crystal, symmetry, system, theory, remark, result
hexagonal Rh2Zn4GeSi, "P-6m2, hexagonal", -, PBEsol, without LO-TO splitting, top optical phonon 363 cm⁻¹
orthorhombic Pb2AlNbO6, "Pmm2, orthorhombic", -, PBEsol, -, energy of formation -2.25 eV per atom
tetragonal Pt5Ni, "P4/mmm, tetragonal", -, OFR2, -, energy of formation -0.04 eV per atom
cubic Fr2AgInCl6, "Fm-3m, cubic", -, PBEsol+SOC, doubtful, hole mass (harmonic mean over directions) 0.688 m_e
ZnHgTe2, P3m1, +1.5% biaxial strain in the (11-20) plane, SevenNet-l3i5 (machine-learned potential), -, lowest optical phonon at the zone centre (negative if imaginary) 20.12 cm⁻¹
gamma-Ni2SiO4, -, +3% (111) biaxial strain, r²SCAN, -, calculated band gap 2.13 eV
cubic Hf2ZnGa, "Fm-3m, cubic", -, HSE06, doubtful: it includes the strain energy of another functional's geometry, energy of formation -0.24 eV per atom
Na2GeN2, I4/mmm, -1.5% biaxial strain in the (100) plane, HSE06, -, lowest optical phonon at the zone centre (negative if imaginary) 83.52 cm⁻¹
TaRhPt, P63/mmc, -, PBEsol, -, volume 15.5 Å³ per atom
cubic LiTaOsGe, "F-43m, cubic", -, WC, -, calculated band gap 0.54 eV
rhombohedral CdGaAsSe, "R3m, rhombohedral", -, GW (G0W0 from r2SCAN), -, calculated band gap 1.14 eV
cubic Sc3Al, "Pm-3m, cubic", -, PBEsol, -, volume 20.9 Å³ per atom